Computed values

According to r²SCAN+rVV10, iPrOH adsorbed on bare Ti(0001) (coverage 0.84 per nm², intact) (remark: the slab's magnetism is unchecked; the slab's magnetism is probably much exaggerated; at best metastable, as a reacted form is lower in r2SCAN+rVV10) has a Φ(with adsorbate) − Φ(without adsorbate) of -0.95 eV and a modulus of the adsorbate's Hirshfeld-projected spin magnetic moment of 0.35 μ_B.
According to r²SCAN+rVV10, H2S on clean Al(111) (non-dissociative adsorption, θ = 0.91 nm⁻²) has a Φ(with adsorbate) − Φ(without adsorbate) of -0.45 eV.